Calculated properties

| compound | symmetry | case | functional | result |
|---|---|---|---|---|
| PbSi3C2Ge2 | Fmm2 | - | hybrid DFT (HSE06) | mean density of states in a window of roughly ±0.4 eV centred on E_F 0.230 states/eV per atom |
| MnCoCdSi | P4mm | (110) surface, 7.8 Å film | MACE-MPA-0 (machine-learned potential) | E_surf 1.2 J m⁻² |
| orthorhombic TiPtSi2(100) surface | Pmn21, no. 31 | 8.0 Å thick film | DFT (r2SCAN) | mean density of states in a window of roughly ±0.2 eV centred on E_F 0.432 states/eV per atom |
| trigonal Cs2NaMnH6 | P-3m1, no. 164 | - | hybrid DFT (HSE06) | lattice constant a 6.313 Å; lattice constant c 5.591 Å; density 3.010 g/cc; average nearest-neighbour interatomic distance 2.024 Å; shortest interatomic contact 1.685 Å |
| cubic Sc3TiN4 | Pm-3m, no. 221 | Cd_Sc center, 8.33% Cd doping | DFT (LDA) | mean density of states in a window of roughly ±0.4 eV centred on E_F 0.171 states/eV per atom |
| tetragonal Ti4Mo | I4/m, no. 87 | - | PET-OMat-S (machine-learned potential) | average volume per atom 17 A^3/atom |
| orthorhombic Y2MnPt3Al4 | C222, no. 21 | Tl_Al center (site 2 of 3), 1 of 12 replaced | DFT (r2SCAN) | lattice constant a 5.885 Å; cell parameter along the b axis 5.884 Å; lattice constant c 10.80 Å; mean dopant–neighbour distance over the 4 closest atoms 2.726 Å; relative change in volume per atom 1.748 % |
| cubic TiV2Ir(110) surface | F-43m, no. 216 | 6.4 Å thick film | hybrid DFT (HSE06) | mean density of states in a window of roughly ±0.2 eV centred on E_F 0.643 states/eV per atom |
| rhombohedral Sc6TeO12 | R-3, no. 148 | Ti_Sc center, 1 of 12 replaced | DFT (r2SCAN) | ΔE_sub 2.1 eV |
| tetragonal WCo3(100) surface | I4/mmm, no. 139 | 8.9 Å thick film | optPBE-vdW | calculated band gap 0.0 eV |
| orthorhombic Ga2Al3N5 | Imm2, no. 44 | Zn_Al center (site 2 of 2), 1 of 15 replaced | r2SCAN+rVV10 | ΔE_sub 4.8 eV |
| monoclinic IrCo3Te8 | C2/m, no. 12 | - | HISS | mean density of states in a window of roughly ±0.4 eV centred on E_F 0.345 states/eV per atom |
| monoclinic HfTi3Ge2Si6 | C2, no. 5 | neutral V_Ge center (10-fold site), supercell of 36 atoms | N12 | mean density of states in a window of roughly ±0.4 eV centred on E_F 0.457 states/eV per atom |
| orthorhombic Ga7BAs4Sb4 | Amm2, no. 38 | Zn_Ga center (site 3 of 5), 1 of 14 replaced | DFT (r2SCAN) | lattice constant a 4.053 Å; cell parameter along the b axis 8.171 Å; lattice constant c 23.38 Å; mean dopant–neighbour distance over the 4 closest atoms 2.484 Å; relative change in volume per atom -0.427 % |
| NiAl2 | I4/mmm | (100) surface, 10.0 Å film | hybrid DFT (HSE06) | electron work function 4.6 eV |
| hexagonal WMo2Te6 | P-6m2, no. 187 | neutral V_Te center (site 1 of 3), 36-atom simulation cell, with respect to the elemental phases | rev-vdW-DF2 | E_form 2.9 eV |